Task: estimate the r2SCAN result for rhombohedral CeY3Ru3 [#160].
Answer: resistivity times mean free path along worst axis 22.7 ×10⁻¹⁶ Ω m²

Task: estimate the r2SCAN result for chalcopyrite CuAlS2.
Answer: mean Bader basin volume (Cu) 13.8 Å³, mean Bader basin volume (Al) 5.2 Å³ and mean Bader basin volume (S) 27.2 Å³

Q: What does r2SCAN give for orthorhombic YMg14Bi [#38]?
A: The nearest neighbours (Mg–Mg) is 3.12 Å and the nearest neighbours (Y–Bi) is 3.17 Å.

Task: estimate the r2SCAN result for trigonal Sr6Ru3O14 [#143].
Answer: log moment slope with log volume 0.11 and hydrostatic bulk modulus 52.0 GPa

Task: estimate the r2SCAN+U result for cubic CeMn3Cr4O12 [#204].
Answer: site moments (Ce) -0.91 μB, site moments (Mn) 3.44 μB and site moments (Cr) 2.41 μB

Task: estimate the r2SCAN result for monoclinic Y3ReO8 [#14].
Answer: energy above hull 0.0 meV/atom, cohesive energy 6.68 eV/atom, density 6.66 g/cm³ and formation energy with spin-orbit coupling -3.125 eV/atom

Q: What does r2SCAN+rVV10 give for hexagonal BaZn3Sb3 [#176]?
A: The electrons per atom (filled shells, Sb 5p) is 4.4 and the band centre from the Fermi level (filled shells, Sb 5p) is -2.17 eV.

Q: What does r2SCAN+rVV10 give for triclinic C40H28CuN2O6 [#2]?
A: The volume is 9.5 Å³ per atom.

Q: What does r2SCAN+rVV10 give for trigonal K3Ag2PdBr9 [#164]?
A: The computed band gap is 0.00 eV.

Q: What does HSE06 give for monoclinic NaZr2F8 [#12]?
A: The sizes of the largest moments within atomic spheres (Zr) is 0.24 μB.

Q: What does r2SCAN give for rhombohedral Ca4HgCdPb2 [#166]?
A: The colour CIELAB (L*) is 83, the colour CIELAB (a*) is 3, the colour CIELAB (b*) is 12 and the colour CIELAB (C*) is 12.

Task: estimate the r2SCAN result for BaYPd4In2 [P-6m2].
Answer: width of hyperbolic range 0.00 eV and mean interband ε2 from 800 to 2500 nm 26